Simulation summary

- WSTe (space group R3m), 2 GPa: rev-vdW-DF2 lowest optical phonon at the zone centre (negative if imaginary) 152.8 cm⁻¹, mean lattice thermal conductivity at 300 K 28.73 W/(m K), lattice thermal conductivity across the c axis at 300 K 40.29 W/(m K), lattice thermal conductivity along the c axis at 300 K 5.589 W/(m K), mean lattice thermal conductivity at 300 K with a single isotope of each element 30.55 W/(m K)
- In<sub>2</sub>H<sub>2</sub>IBr<sub>3</sub> (space group P3m1), constrained to the Sc<sub>2</sub>H<sub>2</sub>IBr<sub>3</sub> lattice: MS2 density of states within about 0.2 eV of the Fermi level 0.158 states/eV per atom
- Ag<sub>2</sub>Zn<sub>4</sub>La (space group I4/mmm): PET-OMAD-S (machine-learned potential) lowest optical phonon at the zone centre (negative if imaginary) 48.15 cm⁻¹
- laitakarite (Bi<sub>4</sub>Se<sub>2</sub>S), 4.5 GPa: HISS calculated band gap 0.00 eV
- Al<sub>3</sub>InSc<sub>2</sub>N<sub>6</sub> (space group P-3m1), ε<sub>biax</sub> = +0.8% in the (0001) plane: r2SCAN volume 10.2 Å³ per atom
- HfCuYS<sub>4</sub> (space group Imma): PBEsol lowest optical phonon at the zone centre (negative if imaginary) 49.88 cm⁻¹
- NbLuYAsO<sub>8</sub> (space group I-4m2): PET-OMAD-S (machine-learned potential) lowest optical phonon at the zone centre (negative if imaginary) 82.32 cm⁻¹
- CoSrS<sub>2</sub>O<sub>8</sub> (space group C2/m), constrained to the BaCoS<sub>2</sub>O<sub>8</sub> lattice: HISS largest spin moment on one atom 2.734 μB
- BiOsSb (space group Pmn2<sub>1</sub>): vdW-DF-C09 formation energy 0.30 eV per atom
- Cd<sub>3</sub>MgO<sub>4</sub> (space group Pmmm): MACE-MPA-0 (machine-learned potential) lowest optical phonon at the zone centre (negative if imaginary) 28.48 cm⁻¹
- Sr<sub>3</sub>STe<sub>2</sub> (space group C2/m): HSE06 calculated band gap 2.44 eV
- Hf5Al2 (space group C2/m), at 6 GPa: HSE06 density of states within about 0.2 eV of the Fermi level 0.649 states/eV per atom